Calculated properties

formula  space group  system  method  remark  result  expt.
BaCuAsS4  I-4, No. 82  -  PET-OMat-S (machine-learned potential)  -  elastic constant C44 12.33 GPa; Poisson's ratio (Voigt–Reuss–Hill average) 0.324  -
Ga3AlAs4  P3m1  -  r²SCAN  -  calculated direct band gap 1.084 eV  Ga0.75Al0.25As (alloy, F-43m): band gap = 1.81 eV (film, 300 K, direct, reflectivity)
θ-MnN  I4/mmm, No. 139  substitutional Co on the Mn site (CoMn), 1 in 16  SevenNet-l3i5 (machine-learned potential)  doubtful  ΔE_sub 1.32 eV  -
WMo4Ni  P-1, No. 2  -  r²SCAN  -  average volume per atom 15.0 Å³/atom  -
SnS2  R-3m, No. 166  substitutional Ca on the Sn site (CaSn) (site 2 of 2), 1 in 12  MS0  -  net magnetic moment of the simulation cell (spin only) 2.001 μB  -
CoTeI  Pmmn  sheet, 3 layers  rVV10  -  calculated bandgap energy 0.00 eV  -
MoVSe4  Pmma  Cl substituting for Se (next to 1 Mo and 2 V), 6.25% Cl  r2SCAN+rVV10  -  electronic density of states near the Fermi level (within about 0.4 eV) 0.312 states/eV per atom; spin polarization near the Fermi level -29.36 %; net magnetic moment of the simulation cell (spin only) 2.536 μB; largest local spin magnetic moment μ_spin 0.848 μB  -
NiV2Se6  C2/m, No. 12  substitutional As on the Se site (As_Se) (site 2 of 3), 1 in 18  HSE12s  -  electronic density of states near the Fermi level (within about 0.4 eV) 0.202 states/eV per atom  -